formula  symmetry  system  theory  remark  result
cubic AsB  F-43m  Cr in an interstitial position, at the global minimum of its migration energy profile  HSE06 hybrid DFT  not checked against measurements  relaxation volume ΔV_rel of the +1 charge state, Fermi energy at the valence band edge 15.1 Å³; defect relaxation volume in charge state +1 at EF = E_CBM 14.1 Å³
reaction ScCp3* → Sc(cyclo[CCHCHCHCH])Cp2* + H* on Al/Sc-terminated Al3Sc(111) precovered with 2.5 (Cp) per nm²  -  cell cross-section 2.03 nm^2  rev-vdW-DF2  this method missed its lab check on clean surfaces' barriers; the surface itself rearranges; an adsorbed state may be short-lived; only an estimate, as no saddle converged  activation energy (Ea) relative to the adsorbed reactant state 0.91 eV
clean Ru(0001)  -  band of the rock of CH3 bonded to Ga (the lower in wavenumber of 2 such; 3 modes per cell) at the reacting site after the step GaMe3 → GaMe2* + Me*, supercell cross-section 1.0 nm²  r²SCAN+rVV10  such values missed their lab check in r2SCAN+rVV10; the product may have lower forms  lower end of the band's harmonic frequency range 636 cm⁻¹; position of the band's highest-lying mode in the harmonic approximation 669 cm⁻¹
non-crystalline In-Zn oxide of metal composition In:Zn = 5:1  -  In atom (neighbours O at 2.08, 2.09, 2.12, 2.17 and 2.19 Å; nearest metal Zn at 3.26 Å; 2.47 Å from the defect) at an O vacancy (charge +2; the missing O was bonded to 3 In; nearest metals In at 2.5 Å, In at 2.6 Å, In at 2.6 Å, In at 3.4 Å and In at 3.4 Å)  LAK on r²SCAN geometries  such values missed their lab check, which had only other elements; a learned potential made the glass; the sign means little, as η is near 1  ¹¹⁵In C_Q -89 MHz; electric field gradient asymmetry parameter 0.99
hydroxylated anatase TiO2(001) surface (4.7 terminal OH/nm²)  -  C atom (in C2H8NOTi; bonded to 3 H and N; one of 2 alike) of the adsorbed product of the step (O)2Ti(NMe2)2* + H2O → (O)2Ti(NMe2)(OH)* + HNMe2 (earlier: Ti(NMe2)4 binds at O-H and loses NMe2 as HNMe2, then the grafted group loses NMe2 as HNMe2 to another O-H), coverage = 0.78/nm2  r²SCAN ΔSCF on r²SCAN+rVV10 geometries  its lab check passed, but had no case like this; the real surface's full reconstruction is left out; one NMe2 had taken a further hydrogen beforehand, which the equation doesn't show; the product may have lower forms  C 1s core-level binding energy (CLBE, from the surface's pre-adsorption vacuum level, aligned to one measured peak) 292.14 eV
Ta substituting for one Al atom at a depth of 2.1 Å in Al/Ru-terminated RuAl(110)  -  -  rev-vdW-DF2  this method missed its lab check on pure metals  Ta_Al defect formation energy with chemical potentials from solid Ta and solid Al -0.51 eV; segregation energy E_seg with respect to the same type of site at a depth of 4.2 Å (negative if this site is favoured) -0.05 eV
gas-phase dissociation BPhCl2⁺ → BCl2⁺ + Ph  -  -  ωB97M-V//ωB97X-D3(BJ)  not checked against measurements  reaction energy for dissociation at 0 K 3.17 eV
wurtzite GaN  P6_3mc  Pt in an interstitial position, charge +3, spin 1/2, about C1 symmetry, nucleus: N with 4 Ga at 1.98 to 2.03 Å and 1 Pt at 2.37 Å, 2.37 Å from the atom with the most spin  PBEsol on HSE06 geometries  this charge is never the stable one  ¹⁴N isotropic hyperfine coupling constant 37.6 MHz; dipolar hyperfine coupling T of ¹⁴N (A∥ = A_iso + 2T) 7.36 MHz; quadrupolar coupling constant CQ for nitrogen-14 1.09 MHz; N↑ − N↓ in the atom's Voronoi cell 0.154 electrons
hydroxylated α-Al2O3(0001) surface with 15.3 bridging OH groups per nm²  -  C atom (in C5H5Ru; bonded to H, 2 C and Ru; one of 5 alike) of the adsorbed product of the step O-H* + RuCp2 → O-Ru(C5H5)* + CpH, coverage = 0.73/nm2  r²SCAN ΔSCF on r²SCAN+rVV10 geometries  not checked against measurements; the product may have lower forms  core-level C 1s binding-energy shift (relative to C bonded to H, 2 C and Ru in gaseous RuCp2) -1.01 eV; initial-state part of the C 1s shift (relative to C bonded to H, 2 C and Ru in gaseous RuCp2) -0.31 eV
cubic AsGa  -  Cr replacing Ga, charge 0, spin 3/2, about C3v symmetry, nucleus: As with 4 Ga at 2.45 Å, 6.25 Å from the atom with the most spin, mean of 3 alike  HSE06 hybrid DFT  the isotropic part lacks core polarization; in a test radical the isotropic part was over 25% off the all-electron value  isotropic part of the ⁷⁵As hyperfine interaction 5.10 MHz; axial component T of the As-75 hyperfine tensor (A∥ = a_iso + 2T) -0.36 MHz
amorphous In-Ga-Zn-O (In:Ga:Zn = 4:1:1)  -  In atom (neighbours O at 2.09, 2.13, 2.15, 2.20 and 2.26 Å; nearest metal Zn at 3.15 Å; 2.28 Å from the defect) at an O vacancy with one H 2.9 Å away (charge 0; as H on metal; the missing O was bonded to 3 In and 1 Zn; the metals nearest to the vacant site are In at 2.1 Å, In at 2.2 Å, Zn at 2.3 Å, In at 2.3 Å and In at 3.6 Å)  HSE06 on r²SCAN geometries  a learned potential made the glass; it may ionize in a larger cell; this form is never the stable one in HSE06  Ns↑ − Ns↓ in the atom's PAW sphere 0.008 electrons; α minus β p-electron population in the atom's PAW sphere 0.002 electrons; d component of the site-projected spin magnetisation (PAW sphere) 0.002 electrons
sinoite (N2OSi2)  -  Al replacing Si adjacent to the N vacancy, lowest-energy configuration for each charge state  DD-r²SCAN  not checked against measurements  acceptor ionization energy (0/-1) 5.10 eV; pressure coefficient of the (0/-1) transition level relative to the valence band maximum 36 meV/GPa; linear pressure coefficient of E_CBM − ε(0/-1) 27 meV/GPa
alpha-quartz O2Si  P3_221  C replacing O adjacent to K in an interstitial position, charge 0, spin 1/2, about C1 symmetry, nucleus: O with 2 Si at 1.61 to 1.62 Å, 2.78 Å from the atom with the most spin  HSE06 hybrid DFT  -  net p-electron spin within the atom's projector augmented-wave sphere 0.023 electrons
ZnInGaO4  R3m  Ag on Ga's site, ordered model, neutral, 1e20 defects/cm³, 300 K, relaxation-time approximation  r²SCAN + T-matrix and Boltzmann transport  this method missed its lab check; the real, disordered material conducts heat much less well  frequency below which phonons contribute 50% of κL 1.3 THz; phonon mean free path (MFP) at which cumulative κ reaches 50% of the total 230 nm
gaseous TiCpBr2  -  name: dibromo(cyclopentadienyl)titanium  CCSD(T)//ωB97X-D3(BJ)  not checked against measurements  adiabatic ionization energy 7.51 eV; EA_vert 1.24 eV; adiabatic electron affinity (EA_a) 1.54 eV; vertical detachment energy of the anion 1.80 eV
the reaction HI* → H* + I* on Mo(110) precovered with 2.7 CH2CHCH2 per nm²  -  1.12 nm² cell  harmonic transition-state theory on RPBE//rev-vdW-DF2  -  log10 of the forward rate constant in s⁻¹ at 200 °C 9.9; log10 of the forward rate constant in s⁻¹ at 300 °C 10.4; log10 of the forward rate constant in s⁻¹ at 400 °C 10.8; log10 of the backward rate constant in site⁻¹ s⁻¹ at 300 °C and unit coverages -10.0
C-substituted BP (F-43m, B-site dopant fraction 6.25%, dopant concentration 2.7×10²¹ cm⁻³)  -  neutral dopants arranged periodically, fixed undoped r2SCAN cell, without spin-orbit interaction  HSE06 on r²SCAN geometries  not checked against measurements  rms electron–defect scattering matrix element of the dopant multiplied by supercell volume Ω, for q = 1.39 Å⁻¹ at 0.10 eV from the conduction band edge 69 eV Å³
sphalerite-type GaN with Mg and W occupying 37.5% and 12.5% of the cation sublattice, respectively  -  fully relaxed Ga24Mg18W6N48 supercell, one special quasi-random structure  DFT-LDA  not checked against measurements  energy relative to the wurtzite-type (B4) structure -28.0 meV per formula unit
thermal ALD of NiAl on Al-terminated NiAl(100) using Ni(CO)4, Al(CH3)3 and H2 in sequence  -  doses: 10 Pa for 2 s then 100 Pa for 10 s then 100 Pa for 10 s, with 5 s purges  a mean-field microkinetic model on rev-vdW-DF2 (worse than guessing on published processes)  this model missed its lab check; growth from the precursor alone may be false; the model has no sink for the precursor's carbon, so any that stays limits growth; saturation is unsure, as dense layers rebuild the surface; no growth of NiAl, with solid C favoured; that may be false, as this functional puts deposition too far uphill; not yet steady  net growth per cycle (GPC) of Al at 200 °C 0.033 atoms/nm²; net growth per cycle (GPC) of Ni at 200 °C 0.032 atoms/nm²
Mo substituting for Ir at the Σ3 (112)[1-10] symmetric tilt grain boundary in CsCl-type IrAl  -  one solute atom per 0.88 nm²  DFT (PBEsol)  not checked against measurements  Rice-Wang embrittlement energy per solute atom, signed negative for embrittlers and positive for cohesion enhancers, solute at its lowest-energy site on either fracture surface 0.74 eV
gaseous SeH(OSiMe3)  -  name: hydrido(trimethylsiloxo)selenium  B2GP-PLYP-D3(BJ)//ωB97X-D3(BJ)  not checked against measurements  vertical ionization potential 8.78 eV; adiabatic ionization energy 8.18 eV; adiabatic electron affinity (EA_a) 0.97 eV; vertical detachment energy of the anion 3.12 eV
hexagonal La2O3  P-3m1  Al replacing La adjacent to N replacing O, charge 0, spin 1/2, on the O site with 6 La at a mean 2.73 Å, about Cs symmetry, nucleus: O with 4 La at 2.34 to 2.41 Å, 3.0 Å from the atom with the most spin, mean of 2 alike  r²SCAN on HSE06 geometries  this charge is never the stable one; in a test radical the isotropic part was over 25% off the all-electron value  a_iso(¹⁷O) -0.40 MHz; A_dip(¹⁷O) (A∥ = A_iso + 2A_dip) -1.01 MHz
reaction Ir(cod)(Cp)* → Ir(cyclo[CCHCHCHCH])(cod)* + H* on Ir(211)  -  cod: 1,5-cyclooctadiene  harmonic transition-state theory on r²SCAN+rVV10//rev-vdW-DF2  the same calculation in rev-vdW-DF2 missed its lab check on barriers; an adsorbate's ring lies on the surface, and has nearly left its metal; the barrier may be far too high, as the path may not begin at the reactant's lowest pose; DFT didn't follow the whole path  log10 of the forward rate constant in s⁻¹ at 200 °C 1.7; log10 of the forward rate constant in s⁻¹ at 300 °C 3.5; log10 of the forward rate constant in s⁻¹ at 400 °C 4.9; log10 of the backward rate constant in site⁻¹ s⁻¹ at 300 °C and unit coverages -12.8
Si–N bond cleavage in the silicon nitride cluster model Si(NH2)(OH)2-NHSiH3 by HF with H3PO4 in aqueous solution  -  1 M pre-complexed etchant, +3 explicit H2O, associative route  ωB97M-V/C-PCM//B3LYP-D4  this method missed its lab check; probably overstates the barrier, as another protonated group would leave first; ωB97M-V's Si-N barriers are far below those from measured etch rates  Gibbs free energy barrier at 25 °C (largest rise from the reactants or any preceding minimum) 65.6 kJ mol⁻¹; decadic logarithm of the Eyring–Polanyi rate per bond in s⁻¹ at 25 °C with the pre-formed etchant complex at 1 mol dm⁻³ 1.3